First-principles data

[r2SCAN] low-density a-InGaZnO4 (ρ = 5.24 g/cm³), Ga atom (bonded to 4 O at 1.80 to 1.89 Å), quenched structure 6, no defects (remark: such values missed their lab check; a learned potential made the glass; the sign means little, as η is near 1): quadrupole coupling C_Q of ⁷¹Ga = 14.6 MHz, field-gradient asymmetry η = 0.92
[HSE06 on r²SCAN geometries] amorphous Ga2O3, Ga atom (bonded to 5 O at 1.83 to 2.06 Å), quenched structure 3, no defects (remark: such values missed their lab check; a learned potential made the glass): quadrupole coupling C_Q of ⁷¹Ga = -11.8 MHz